aqueous deprotonation reaction [Mn(C6H5O2)(H2O)4]⁺ → [Mn(C6H4O2)(H2O)4] + H⁺, ligand, in any protonation state: catecholate; r2SCAN-D4/SMD//B3LYP-D4 with 12 explicit outer waters (remark: the same calculation in ωB97M-V/SMD missed its lab check; the method's mean absolute error on like measurements is 2.6 log units); −log K_a at 25 °C 2.8
amorphous HfO2 on an amorphous InGaZnO4 substrate, In atom (bonded to 5 O at 2.03 to 2.26 Å; 3.2 Å from the defect's centre; 0.2 Å into the amorphous InGaZnO4 from the interface) at an O vacancy (charge +2; 1.9 Å into the amorphous HfO2 from the interface) in a stack; r2SCAN ΔSCF on HSE06 geometries (remark: atoms' shifts narrowly missed their lab check; one small model of the interface; includes a wider rearrangement of the stack; atoms move off their sites; the defect has rebonded away from its first site); core-level shift (CLS) of In 3d from its mean binding energy inside the pristine (defect-free) amorphous InGaZnO4 0.31 eV
gas-phase dissociation AsH(NEtMe)2 → AsH(NEtMe) + NEtMe; CCSD(T)//ωB97X-D3(BJ) (remark: not checked against measurements); bond dissociation energy (BDE) at 0 K 2.36 eV
fluorinated monoclinic HfO2(001), with 7.6 bridging F per nm², after adsorbing 1.9 HF per nm², reaction HF(g) → HF(surface, split or whole), 1.05 nm² cell; rev-vdW-DF2//r2SCAN+rVV10 (remark: not checked against measurements; the starting surface has a lower form); avg. reaction energy, zero to current coverage -1.55 eV; mean differential reaction energy over the coverage step from 0.9 per nm² to this coverage -1.67 eV
GaN (space group P63mc), cleavage through a sheet of Al on Ga sites in the (10-10) plane, wurtzite structure, 1.51 Al per nm² or 1 per 4 primitive cells of the plane, neutral cell, cut between atomic planes 1.84 Å apart, with Ga and N outermost on both sides; r2SCAN (remark: on a k-mesh that may miss the band edges); calculated E_g with the two halves rigidly pulled apart by 0.25 Å 2.19 eV; calculated E_g with the two halves rigidly pulled apart by 0.45 Å 1.99 eV; calculated E_g with the two halves rigidly pulled apart by 0.65 Å 1.78 eV; calculated E_g with the two halves rigidly pulled apart by 0.9 Å 1.51 eV; calculated E_g with the two halves rigidly pulled apart by 1.4 Å 1.07 eV; calculated E_g with the two halves rigidly pulled apart by 2.2 Å 0.75 eV
α-Al2O3 (space group R-3c), point defect Ca_{Al}, charge +2, spin 3/2, about C3 symmetry, nucleus: O with 3 Al at 1.87 to 1.95 Å, 1 O at 2.14 Å and 1 Ca at 2.16 Å, 2.14 Å from the atom with the most spin, mean of 3 alike; HSE06 (remark: the ground state is unsure); p contribution to the site's PAW-sphere spin magnetisation 0.382 electrons
α-cristobalite SiO2(101) with 4.9 single silanols per nm², intact adsorbed Zr(NMe2)4, coverage 0.61 per nm²; r2SCAN on r2SCAN+rVV10 geometries (remark: at best metastable, as a reacted form is lower); E_vac(with adsorbate) − E_vac(without adsorbate) -0.92 eV
0.25 ML O(fcc)/Ir(111)-(2×2), Ti atom (bonded to 4 I, and to O and 2 Ir of the surface) of intact adsorbed TiI4, areal coverage of 0.98 per square nanometer; r2SCAN on r2SCAN+rVV10 geometries (remark: at best metastable, as a reacted form is lower; a bond of the surface opens); Bader charge on Ti in the ground state 1.74 e; Bader charge on Ti in the core-hole state, including the charge of the hole 1.39 e; screening electrons gained by the adsorbate with the core hole (Bader count, which overstates charge transfer) 1.18
4H-SiC (space group P63mc), B on C's site next to Sc on Si's site, 4H polytype, charge 0, on the C site with 4 Si at 1.88 to 1.90 Å and the Si site with 4 C at 1.88 to 1.89 Å, atom: B with 3 Si at 1.91 to 1.96 Å and 1 Sc at 2.22 Å, part of the defect; HSE06 ΔSCF on r2SCAN geometries (remark: such values missed their lab check, which had only other elements); B 1s core-level binding energy shift relative to substitutional B on the Si site in charge state -1 -1.08 eV
Al3Li (space group Pm-3m), V_{Li}-N_{i} pair; PBEsol + defect scattering theory (remark: not checked against measurements); residual resistivity per atomic percent in the dilute limit 9.34 μΩ cm per at.%
reaction Al(dmap)Cl* → AlCl* + dmap* on Al-terminated Ni2Al3(10-11), dmap: 1-dimethylamino-2-propoxide; rev-vdW-DF2 (remark: DFT didn't follow the whole path); Al–O distance in the transition state, breaking bond 2.55 Å; imaginary frequency of the transition state (magnitude, rigid slab) 141 cm^-1; zero-point energy correction to the forward activation energy -0.04 eV
amorphous In-Ga-Zn-O (In:Ga:Zn = 3:1:1), Ga atom (bonded to 4 O; to 5 O without the defect; 2.44 Å from the defect) at an O vacancy (charge 0; the missing O was bonded to 1 In and 2 Ga; nearest metals In at 1.5 Å, Ga at 1.6 Å, Ga at 2.4 Å, Zn at 2.7 Å and In at 3.4 Å); HSE06 on r2SCAN geometries (remark: such values missed their lab check; a learned potential made the glass); nuclear quadrupole coupling constant C_Q of ⁷¹Ga -10.8 MHz
bare (10-10) face of beta-Si3N4, O atom (in C5H7O2; bonded to C, and to Si of the surface; one of 2 alike) of reacted acetylacetone (enol) (split into C5H7O2 (on Si) and H (on N)), areal coverage of 0.76 per square nanometer; PBEsol ΔSCF on r2SCAN+rVV10 geometries (remark: its lab check passed, but had no case like this; other products may be lower; less sure, as electrons probably drifted into a level that the hole pulls down); E_B(O 1s) (adsorbate-free surface E_vac = 0, calibrated to one experimental line) 538.93 eV
gas-phase reaction SiF4 + CH3SH → SiF3SCH3 + HF; CCSD(T)//ωB97X-D3(BJ); H(products) − H(reactants) at 298 K 93.9 kJ mol⁻¹
NbN (space group P-6m2), rhodium diffusion by exchange with a vacancy, Nb-site substitutional–vacancy pair, vacancy also on the Nb site; PBEsol on r2SCAN geometries (remark: not checked against measurements); impurity–vacancy binding energy (positive if attractive) 0.92 eV
Al8SbAs7 (space group F-43m), point defect Ca_{Al}, ordered alloy, 16e site, CN = 4 (As), mean bond 2.48 Å; r2SCAN with HSE06 band edges (remark: this method missed its lab check); most positive thermodynamically stable charge state 0.00 e; lower limit of the stable charge states -1 e
monoclinic ZrO2 (space group P2_1/c), N_{O}-F_{O} pair, charge +1, spin 1/2, on the O site with 3 Zr at a mean 2.09 Å and the O site with 3 Zr at a mean 2.09 Å, about C1 symmetry, nucleus: Zr with 6 O at 2.06 to 2.30 Å and 1 N at 2.15 Å, 2.15 Å from the atom with the most spin; HSE06 (remark: this charge is never the stable one; the isotropic part is numerically unsure by about 3 MHz; the isotropic part lacks core polarization); ⁹¹Zr isotropic hyperfine coupling constant 14.2 MHz
SiBrI3 adsorbed on Si-terminated ZrSi2(021) (axes c < a < b); RPBE//rev-vdW-DF2 (remark: the same calculation in rev-vdW-DF2 missed its lab check; an adsorbed state has a lower form, perhaps behind a barrier; some starts fell apart, so it may be short-lived); E_ad (negative = bound) 0.60 eV; formation energy referenced to gas-phase HBr, SiH4, HI and H2 -1.79 eV
YAG (Y3Al5O12) (space group Ia-3d), Rh on Al's site, on the 16a site with 6 O neighbours at a mean 1.92 Å; r2SCAN; QTAIM charge of the Rh atom with the defect in the +3 charge state 2.01 e; QTAIM charge of the Rh atom with the defect in the +2 charge state 1.90 e; QTAIM charge of the Rh atom with the defect in the +1 charge state 1.70 e; QTAIM charge of the Rh atom with the defect in the 0 charge state 1.38 e; QTAIM charge of the Rh atom with the defect in the -1 charge state 1.02 e; QTAIM charge of the Rh atom with the defect in the -2 charge state 0.63 e
slab model of the orthorhombic Pca21 Hf0.5Zr0.5O2 (100) surface (free-standing, 4 cation layers), c as the polar axis, Hf layers alternating with Zr layers, each surface carrying 2 adsorbed H2O per 26 Å²; r2SCAN+rVV10 (remark: not checked against measurements); total energy referenced to the bulk monoclinic (P21/c) crystal and isolated H2O molecules at T = 0 K 9.9 meV per cation
a bilayer of WSSe (S-W-Se from the bottom) on WSSe (Se-W-S from the bottom) midway between AbA BcB and AbA CaC stacking, under a vertical pressure of 4 GPa, sites lettered from the bottom, anions in capitals; rev-vdW-DF2 (remark: not checked against measurements; sensitive to the choice of valence shells); total energy (enthalpy under pressure) referenced to AbA BcB stacking 40.35 meV per unit cell; van der Waals gap (distance between facing atomic planes) 2.789 Å
β-Ga2O3, N_{O}-Ge_{Ga} pair, charge +1, spin 1/2, on the Ga site with 4 O at a mean 1.84 Å and the O site with 3 Ga at a mean 1.87 Å, about C1 symmetry, nucleus: O with 3 Ga at 1.84 to 1.94 Å, 2.93 Å from the atom with the most spin; HSE06; ¹⁷O principal hyperfine coupling constant (smallest in magnitude) 0.37 MHz; ¹⁷O principal hyperfine coupling constant (middle by magnitude) 0.38 MHz; ¹⁷O HFC principal value A_ii (greatest in magnitude) -14.4 MHz; core contribution to the ¹⁷O Fermi contact term 3.95 MHz
cassiterite (SnO2), point defect Bi_{Sn}, overall spin moment 1 μB when the defect charge is 0, 0 μB when it is -1; HSE06 (remark: such barriers missed their lab check, and real ones can be far lower); classical e⁻ capture barrier (CCD curve crossing, q_initial = 0) 0.05 eV; nonradiative electron capture barrier in the Marcus approximation, charge state 0 before capture 0.05 eV; classical hole trapping barrier from configuration-coordinate potential energy curves, defect charge -1 before capture 1.04 eV; E_b (Marcus), hole capture, q = -1 1.02 eV
amorphous In-Ga-Zn-O (In:Ga:Zn = 1:4:1), O atom (bonded to 1 In, 2 Ga and 1 Zn at 1.84 to 2.34 Å), quenched, defect-free, sample ID 5; HSE06 on r2SCAN geometries (remark: such values missed their lab check; a learned potential made the glass); ¹⁷O quadrupolar coupling constant C_Q -2.68 MHz